Calculated properties

Task: estimate the HSE result for triclinic VCsSe2S in P-1, #2.
Answer: calculated least direct gap 1.60 eV

Q: What does G0W0@r2SCAN, plus r2SCAN's shift by spin-orbit coupling give for NaBa2Cu3S5 in C2/m (on the r2SCAN structure)?
A: The calculated least direct gap is 2.49 eV.